Relaxed structures from a DFT study of Si on Ga's site at the Sb core of the 30° Shockley partial in GaSb (F-43m)

They can include metastable forms and reference structures, such as a clean host or a free molecule. Learned potentials proposed many of the starting structures, and made any amorphous part.

The defect in the dipole's cell (Ga287Sb288Si, charge +1), relaxed in r2SCAN:
576
Lattice="23.1983 -21.2788 1.0439 21.9976 21.2788 -0.9209 0 0 17.3492" pbc="T T T"
Sb 13.512 10.172 -0.388
Ga 31.075 11.058 -0.31
Sb 18.609 6.638 -0.198
Sb 26.131 6.62 -0.164
Ga 21.121 7.511 -0.163
Ga 28.625 7.498 -0.222
Sb 21.088 10.167 -0.176
Sb 28.592 10.151 -0.225
Ga 16.042 11.049 -0.249
Ga 23.596 11.045 -0.17
Sb 16.068 13.714 -0.219
Ga 26.094 14.584 -0.161
Ga 18.68 3.985 -0.128
Ga 26.204 3.967 -0.106
Sb 23.593 13.703 -0.131
Ga 18.592 14.593 -0.143
Sb 26.116 17.245 -0.081
Sb 18.655 17.252 -0.054
Ga 23.831 0.43 0.05
Ga 16.452 0.451 0.046
Ga 21.176 18.152 -0.023
Sb 13.999 -0.486 0.138
Ga 14.04 -3.15 0.299
Ga 29.066 -3.098 0.263
Sb 31.692 -7.504 0.432
Sb 34.228 -3.878 0.433
Ga 11.605 -6.824 0.498
Ga 34.21 -6.564 0.535
Sb 11.624 -4.203 0.509
Sb 9.078 -7.588 0.648
Ga 6.611 -3.155 0.764
Ga 36.774 -3.037 0.93
Sb 6.667 -0.448 0.932
Ga 4.206 0.5 1.026
Sb 44.593 -0.46 1.186
Ga 42.117 0.448 1.249
Sb 4.55 3.132 1.305
Sb 36.936 -0.391 1.408
Ga 7.106 3.967 1.387
Sb 7.183 6.635 1.466
Ga 37.315 4.056 1.622
Sb 37.352 6.694 1.658
Ga 9.716 7.498 1.693
Sb 12.371 3.044 1.843
Sb 34.831 3.219 1.826
Ga 32.361 7.56 1.8
Sb 32.341 10.2 1.83
Ga 12.256 11.096 1.753
Ga 14.88 3.981 1.949
Sb 14.814 6.637 1.863
Sb 29.888 6.632 1.937
Sb 17.313 10.177 1.934
Sb 10.363 -0.67 2.04
Ga 29.949 3.976 2.005
Sb 22.376 6.623 2.015
Ga 17.335 7.519 1.955
Ga 24.878 7.501 2.006
Sb 24.842 10.155 1.995
Ga 27.341 11.031 1.952
Ga 19.83 11.053 1.99
Sb 19.841 13.711 2.029
Sb 27.329 13.685 1.988
Ga 22.351 14.595 2.049
Sb 32.521 -0.437 2.132
Sb 19.945 3.091 2.065
Sb 27.465 3.085 2.065
Ga 22.448 3.97 2.076
Sb 22.401 17.253 2.137
Ga 24.906 18.15 2.119
Sb 25.133 -0.457 2.209
Ga 20.092 0.443 2.235
Ga 27.625 0.432 2.167
Sb 17.6 -0.449 2.278
Ga 12.742 0.439 2.264
Sb 20.258 -18.166 2.382
Ga 22.758 -17.262 2.351
Sb 22.827 -14.608 2.429
Ga 25.335 -13.72 2.441
Ga 22.829 -6.64 2.438
Sb 22.77 -3.987 2.368
Ga 17.755 -3.102 2.391
Ga 25.274 -3.108 2.372
Ga 17.845 -13.707 2.494
Sb 17.851 -11.058 2.52
Sb 25.365 -11.064 2.471
Ga 20.348 -10.175 2.472
Ga 27.882 -10.189 2.517
Sb 20.328 -7.523 2.454
Sb 27.877 -7.53 2.491
Ga 15.313 -6.663 2.534
Sb 15.273 -4.007 2.48
Sb 30.353 -3.981 2.476
Ga 32.863 -3.055 2.53
Ga 30.392 -6.641 2.574
Ga 10.333 -3.271 2.623
Sb 32.941 -11.101 2.683
Ga 12.847 -10.219 2.659
Sb 12.832 -7.574 2.692
Sb 35.477 -7.503 2.739
Ga 34.811 0.706 2.662
Ga 7.82 -6.716 2.829
Sb 7.837 -4.066 2.895
Ga 38.01 -6.655 2.982
Ga 8.127 0.473 3.027
Sb 38.065 -3.993 3.071
Ga 40.613 -3.127 3.169
Sb 3.072 -0.46 3.214
Ga 0.589 0.456 3.28
Sb 40.89 -0.473 3.403
Ga 38.423 0.394 3.505
Sb 8.437 3.083 3.54
Sb 38.537 3.086 3.734
Ga 36.109 7.56 3.846
Ga 11.009 3.896 3.93
Sb 10.998 6.582 3.894
Ga 33.626 4.17 3.987
Sb 33.589 6.777 3.981
Ga 13.521 7.506 4.005
Sb 13.519 10.183 3.95
Ga 31.091 11.054 4.022
Sb 18.601 6.631 4.141
Ga 28.636 7.514 4.111
Sb 28.597 10.165 4.11
Ga 16.043 11.064 4.091
Sb 16.061 13.729 4.123
Sb 16.157 3.092 4.162
Sb 31.209 3.089 4.158
Ga 18.673 3.976 4.214
Ga 26.207 3.967 4.229
Sb 26.142 6.622 4.17
Ga 21.114 7.508 4.175
Sb 21.088 10.165 4.16
Ga 23.595 11.046 4.167
Sb 23.602 13.705 4.204
Ga 18.586 14.598 4.202
Ga 26.105 14.59 4.176
Ga 31.278 0.408 4.311
Sb 23.715 3.085 4.255
Sb 18.641 17.256 4.298
Sb 26.153 17.251 4.255
Ga 21.159 18.153 4.321
Sb 21.391 -0.45 4.39
Sb 28.807 -0.458 4.391
Ga 16.297 0.448 4.423
Ga 23.879 0.434 4.369
Sb 23.994 -18.16 4.51
Ga 26.509 -17.254 4.534
Ga 21.51 -3.102 4.525
Sb 13.795 -0.478 4.545
Ga 19.018 -17.27 4.571
Sb 19.08 -14.613 4.644
Sb 26.59 -14.601 4.612
Ga 21.577 -13.722 4.607
Sb 21.596 -11.065 4.638
Ga 24.101 -10.181 4.636
Sb 24.087 -7.526 4.616
Ga 26.598 -6.652 4.644
Ga 19.075 -6.643 4.624
Sb 19.018 -3.991 4.558
Sb 26.544 -3.998 4.564
Ga 14.012 -3.127 4.645
Ga 29.05 -3.102 4.607
Ga 29.118 -13.734 4.675
Sb 29.158 -11.068 4.696
Ga 16.602 -10.181 4.7
Sb 16.581 -7.532 4.689
Sb 14.116 -11.084 4.794
Ga 31.681 -10.18 4.824
Sb 31.698 -7.504 4.767
Ga 11.545 -6.654 4.849
Sb 34.247 -3.881 4.767
Ga 34.219 -6.566 4.868
Sb 11.525 -3.982 4.867
Sb 9.07 -7.573 4.981
Ga 6.66 -3.145 5.114
Ga 36.817 -3.081 5.246
Sb 6.906 -0.477 5.226
Ga 34.9 0.699 5.176
Ga 4.41 0.461 5.345
Sb 44.523 -0.458 5.551
Ga 42.041 0.449 5.632
Sb 4.59 3.116 5.633
Sb 37.185 -0.463 5.691
Ga 7.129 3.99 5.701
Sb 7.191 6.651 5.803
Ga 37.343 4.062 5.918
Sb 37.361 6.699 5.991
Ga 9.724 7.506 6.023
Sb 34.874 3.198 6.075
Ga 12.258 11.103 6.09
Sb 12.327 3.03 6.189
Sb 14.803 6.624 6.205
Ga 32.352 7.575 6.183
Sb 32.337 10.213 6.187
Ga 14.854 3.959 6.293
Ga 29.939 3.981 6.304
Sb 22.38 6.624 6.349
Sb 29.88 6.637 6.276
Ga 17.326 7.51 6.293
Ga 24.881 7.5 6.338
Sb 17.311 10.171 6.268
Sb 24.842 10.154 6.331
Ga 19.829 11.047 6.326
Ga 27.34 11.029 6.291
Sb 27.325 13.68 6.332
Sb 32.748 -0.38 6.412
Sb 19.952 3.093 6.401
Sb 27.457 3.085 6.405
Ga 22.453 3.971 6.413
Sb 19.845 13.705 6.362
Ga 22.355 14.593 6.381
Ga 24.915 18.156 6.441
Ga 20.127 0.444 6.534
Ga 27.574 0.431 6.549
Sb 22.41 17.251 6.464
Sb 17.647 -0.454 6.553
Sb 25.095 -0.46 6.574
Sb 20.245 -18.164 6.725
Ga 22.75 -17.262 6.692
Sb 22.766 -3.989 6.71
Ga 17.758 -3.106 6.716
Ga 25.268 -3.111 6.713
Sb 22.824 -14.607 6.768
Ga 17.852 -13.703 6.827
Ga 25.332 -13.713 6.78
Sb 25.367 -11.057 6.807
Ga 20.349 -10.174 6.812
Sb 20.325 -7.521 6.797
Sb 27.888 -7.521 6.825
Ga 22.826 -6.642 6.779
Sb 15.278 -4.012 6.801
Sb 30.377 -3.959 6.806
Ga 12.57 0.426 6.761
Sb 17.852 -11.055 6.86
Ga 27.886 -10.182 6.854
Ga 15.32 -6.666 6.86
Ga 30.406 -6.624 6.906
Ga 32.892 -3.016 6.851
Sb 32.945 -11.095 7.02
Ga 12.847 -10.225 6.963
Sb 12.837 -7.584 6.959
Sb 35.474 -7.498 7.081
Ga 10.306 -3.259 7.144
Ga 7.816 -6.726 7.175
Ga 38.004 -6.647 7.334
Sb 7.817 -4.084 7.268
Sb 38.047 -3.984 7.439
Ga 40.591 -3.113 7.52
Sb 3.11 -0.452 7.488
Ga 7.944 0.483 7.521
Ga 0.633 0.459 7.567
Sb 10.295 -0.666 7.753
Sb 40.776 -0.45 7.797
Ga 38.286 0.484 7.942
Sb 8.396 3.096 7.885
Sb 38.51 3.143 8.084
Sb 10.988 6.588 8.233
Ga 36.107 7.565 8.181
Ga 10.98 3.905 8.27
Ga 33.641 4.007 8.296
Sb 33.624 6.664 8.304
Ga 13.514 7.509 8.341
Sb 13.519 10.185 8.286
Sb 28.592 10.153 8.449
Ga 16.047 11.057 8.426
Ga 31.073 11.066 8.365
Sb 16.175 3.091 8.494
Sb 31.175 3.118 8.483
Ga 18.679 3.987 8.547
Sb 18.61 6.64 8.476
Sb 26.131 6.621 8.511
Ga 21.121 7.512 8.512
Ga 28.625 7.5 8.453
Sb 21.089 10.167 8.499
Ga 23.595 11.045 8.505
Sb 16.072 13.721 8.456
Sb 23.592 13.702 8.544
Ga 18.595 14.597 8.532
Ga 26.091 14.585 8.513
Ga 31.405 0.474 8.554
Sb 23.711 3.082 8.595
Ga 26.204 3.968 8.568
Sb 26.119 17.242 8.594
Sb 18.66 17.255 8.622
Sb 21.34 -0.451 8.743
Sb 28.912 -0.449 8.687
Ga 23.831 0.43 8.724
Ga 16.469 0.454 8.727
Ga 21.181 18.155 8.651
Sb 24.007 -18.159 8.839
Sb 14.026 -0.48 8.816
Ga 19.015 -17.266 8.915
Ga 26.523 -17.256 8.851
Sb 26.597 -14.602 8.94
Ga 21.576 -13.721 8.946
Sb 19.003 -3.988 8.898
Sb 26.556 -3.99 8.899
Ga 21.498 -3.102 8.865
Ga 29.066 -3.099 8.937
Sb 19.076 -14.609 8.984
Ga 29.122 -13.729 9.008
Sb 21.6 -11.064 8.975
Sb 29.158 -11.065 9.036
Ga 16.591 -10.185 9.038
Ga 24.106 -10.179 8.974
Sb 16.565 -7.533 9.03
Sb 24.095 -7.523 8.952
Ga 19.06 -6.642 8.964
Ga 26.608 -6.647 8.979
Ga 14.039 -3.143 8.977
Sb 14.093 -11.064 9.133
Sb 31.693 -7.501 9.106
Sb 34.229 -3.877 9.107
Ga 31.681 -10.177 9.159
Ga 11.609 -6.829 9.177
Ga 34.211 -6.562 9.209
Sb 11.631 -4.215 9.184
Sb 9.077 -7.578 9.32
Ga 6.604 -3.131 9.455
Ga 36.775 -3.035 9.603
Sb 6.653 -0.453 9.641
Ga 4.218 0.488 9.727
Sb 44.606 -0.458 9.863
Ga 42.127 0.447 9.925
Sb 4.563 3.128 9.977
Ga 7.114 3.999 10.038
Sb 36.938 -0.39 10.08
Sb 7.18 6.656 10.15
Ga 37.315 4.056 10.296
Sb 37.352 6.694 10.332
Ga 9.716 7.509 10.361
Ga 12.258 11.102 10.426
Sb 12.367 3.052 10.499
Sb 34.831 3.22 10.5
Sb 14.817 6.642 10.534
Ga 32.361 7.56 10.473
Sb 32.341 10.2 10.501
Ga 14.874 3.984 10.619
Sb 29.887 6.631 10.611
Ga 17.336 7.522 10.63
Sb 17.315 10.18 10.609
Ga 27.342 11.033 10.627
Sb 10.386 -0.674 10.678
Sb 19.947 3.093 10.739
Sb 27.465 3.085 10.739
Ga 29.949 3.976 10.679
Sb 22.377 6.624 10.689
Ga 24.879 7.502 10.681
Sb 24.844 10.156 10.669
Ga 19.831 11.055 10.665
Sb 19.842 13.713 10.704
Sb 27.331 13.687 10.661
Ga 22.352 14.596 10.723
Sb 32.521 -0.438 10.806
Ga 27.624 0.431 10.841
Ga 22.45 3.971 10.751
Sb 22.402 17.254 10.814
Ga 24.908 18.151 10.789
Sb 25.132 -0.457 10.883
Ga 12.749 0.447 10.927
Ga 20.101 0.444 10.914
Ga 22.759 -17.263 11.021
Sb 22.771 -3.987 11.042
Ga 25.274 -3.109 11.046
Sb 17.613 -0.449 10.957
Sb 20.26 -18.166 11.056
Sb 22.829 -14.609 11.103
Ga 25.338 -13.72 11.113
Sb 25.366 -11.064 11.145
Ga 20.348 -10.175 11.145
Sb 20.328 -7.523 11.128
Ga 22.829 -6.64 11.112
Ga 17.757 -3.102 11.067
Ga 17.845 -13.707 11.168
Sb 17.851 -11.058 11.194
Ga 27.883 -10.191 11.195
Sb 27.878 -7.531 11.167
Ga 15.314 -6.662 11.21
Ga 30.393 -6.64 11.249
Sb 15.274 -4.007 11.154
Sb 30.353 -3.981 11.151
Ga 32.863 -3.055 11.204
Ga 12.848 -10.222 11.337
Ga 10.341 -3.263 11.288
Ga 34.811 0.706 11.334
Sb 32.942 -11.092 11.358
Sb 12.834 -7.578 11.37
Sb 35.478 -7.499 11.413
Ga 7.823 -6.713 11.508
Sb 7.844 -4.062 11.569
Ga 38.011 -6.652 11.657
Sb 38.065 -3.991 11.745
Ga 8.15 0.473 11.681
Ga 40.613 -3.126 11.843
Sb 3.069 -0.459 11.905
Ga 0.587 0.457 11.97
Sb 40.89 -0.471 12.075
Ga 38.423 0.394 12.178
Sb 8.439 3.085 12.192
Sb 38.537 3.086 12.408
Ga 36.109 7.559 12.521
Ga 11.004 3.904 12.583
Sb 10.999 6.588 12.562
Sb 13.52 10.185 12.624
Ga 33.626 4.169 12.66
Sb 33.589 6.777 12.654
Ga 13.522 7.509 12.676
Ga 31.094 11.046 12.696
Sb 16.158 3.093 12.83
Sb 31.209 3.089 12.832
Sb 18.603 6.633 12.815
Sb 26.143 6.622 12.845
Ga 28.636 7.512 12.786
Sb 21.089 10.167 12.835
Sb 28.598 10.164 12.784
Ga 23.597 11.048 12.842
Ga 16.043 11.064 12.765
Sb 16.06 13.73 12.798
Ga 26.109 14.592 12.848
Sb 23.716 3.085 12.929
Ga 18.675 3.977 12.887
Ga 26.207 3.967 12.903
Ga 21.116 7.51 12.85
Sb 23.604 13.708 12.879
Ga 18.585 14.598 12.876
Sb 26.154 17.258 12.929
Ga 23.882 0.434 13.045
Ga 31.278 0.407 12.985
Sb 18.638 17.255 12.972
Ga 21.155 18.153 12.995
Sb 21.395 -0.45 13.068
Sb 28.807 -0.458 13.065
Ga 16.302 0.45 13.097
Sb 23.991 -18.159 13.184
Ga 19.018 -17.27 13.244
Ga 26.505 -17.252 13.189
Sb 19.02 -3.992 13.233
Sb 26.544 -3.998 13.239
Ga 21.512 -3.102 13.201
Sb 13.797 -0.476 13.206
Sb 19.08 -14.613 13.317
Sb 26.59 -14.6 13.287
Ga 21.577 -13.722 13.28
Sb 21.596 -11.065 13.311
Ga 24.101 -10.181 13.309
Sb 24.087 -7.526 13.291
Ga 26.599 -6.652 13.319
Ga 19.076 -6.645 13.299
Ga 14.015 -3.125 13.319
Ga 29.051 -3.102 13.282
Ga 29.117 -13.734 13.356
Sb 29.158 -11.068 13.38
Ga 16.603 -10.182 13.374
Sb 16.583 -7.533 13.363
Sb 31.698 -7.504 13.444
Sb 34.247 -3.881 13.442
Sb 14.118 -11.086 13.471
Ga 31.681 -10.18 13.5
Ga 11.548 -6.653 13.526
Ga 34.219 -6.566 13.543
Sb 11.525 -3.977 13.535
Sb 9.075 -7.583 13.651
Ga 6.671 -3.16 13.799
Ga 34.899 0.699 13.848
Ga 36.816 -3.08 13.92
Sb 6.929 -0.46 13.932
Ga 4.402 0.47 14.041
Sb 44.508 -0.458 14.229
Ga 42.029 0.451 14.309
Sb 4.572 3.122 14.302
Ga 7.112 3.964 14.341
Sb 37.184 -0.463 14.364
Sb 7.193 6.629 14.485
Ga 37.343 4.06 14.592
Sb 34.874 3.197 14.749
Sb 37.362 6.697 14.666
Ga 9.723 7.497 14.694
Sb 12.329 3.048 14.846
Ga 12.256 11.097 14.765
Sb 14.803 6.624 14.877
Ga 32.353 7.571 14.858
Sb 17.31 10.17 14.943
Sb 32.339 10.208 14.862
Ga 14.865 3.961 14.964
Ga 29.939 3.981 14.978
Sb 22.379 6.623 15.024
Sb 29.881 6.636 14.951
Ga 17.327 7.51 14.968
Ga 24.881 7.498 15.013
Sb 24.841 10.152 15.005
Ga 19.829 11.046 15.001
Ga 27.339 11.023 14.966
Sb 19.844 13.704 15.036
Sb 27.321 13.675 15.006
Sb 32.748 -0.38 15.086
Sb 19.952 3.092 15.074
Sb 27.458 3.085 15.08
Ga 22.453 3.97 15.087
Ga 22.354 14.591 15.055
Sb 22.404 17.25 15.138
Ga 24.908 18.15 15.115
Sb 17.645 -0.455 15.229
Sb 25.097 -0.46 15.25
Ga 20.127 0.444 15.21
Ga 27.576 0.431 15.224
Sb 20.242 -18.164 15.4
Ga 22.748 -17.26 15.364
Sb 22.821 -14.605 15.443
Sb 22.767 -3.989 15.385
Ga 17.761 -3.107 15.391
Ga 25.269 -3.111 15.388
Ga 12.582 0.456 15.412
Ga 17.852 -13.704 15.501
Ga 25.329 -13.711 15.452
Sb 17.853 -11.056 15.535
Sb 25.366 -11.056 15.482
Ga 20.349 -10.175 15.486
Ga 27.885 -10.18 15.532
Sb 20.326 -7.522 15.472
Sb 27.887 -7.519 15.502
Ga 15.322 -6.668 15.534
Ga 22.827 -6.642 15.454
Sb 15.28 -4.013 15.473
Sb 30.377 -3.959 15.481
Ga 32.891 -3.016 15.526
Ga 12.848 -10.226 15.638
Sb 12.839 -7.583 15.635
Ga 30.406 -6.624 15.582
Sb 32.942 -11.102 15.696
Sb 35.472 -7.502 15.756
Ga 7.819 -6.758 15.847
Ga 10.291 -3.272 15.809
Sb 7.817 -4.114 15.941
Ga 38.002 -6.65 16.009
Sb 38.044 -3.986 16.114
Ga 40.587 -3.115 16.194
Sb 3.089 -0.457 16.161
Si 7.965 0.449 16.21
Ga 0.614 0.463 16.242
Sb 10.285 -0.659 16.461
Sb 40.767 -0.451 16.473
Sb 8.381 3.048 16.544
Ga 38.279 0.484 16.617
Sb 38.508 3.143 16.76
Sb 10.972 6.567 16.909
Ga 36.107 7.564 16.856
Ga 11.005 3.875 16.957
Ga 33.641 4.006 16.972
Sb 33.625 6.663 16.98
Ga 13.508 7.492 17.017
Ga 31.406 0.475 17.229
Sb 16.174 3.09 17.169
Sb 31.176 3.118 17.158
Sb 23.711 3.082 17.27
Sb 21.34 -0.452 17.419
Sb 28.914 -0.449 17.363
Sb 24.001 -18.157 17.514
Ga 26.515 -17.249 17.525
Ga 21.498 -3.103 17.54
Ga 19.014 -17.266 17.591
Sb 26.592 -14.598 17.614
Ga 21.574 -13.72 17.621
Ga 24.105 -10.179 17.649
Sb 24.095 -7.523 17.628
Ga 19.061 -6.643 17.639
Sb 19.004 -3.988 17.573
Sb 26.555 -3.988 17.574
Sb 19.075 -14.609 17.659
Ga 29.12 -13.737 17.683
Sb 21.599 -11.064 17.65
Sb 29.157 -11.071 17.71
Ga 16.591 -10.186 17.713
Sb 16.567 -7.534 17.705
Ga 26.607 -6.645 17.654
Sb 14.094 -11.065 17.808
Ga 31.68 -10.181 17.835
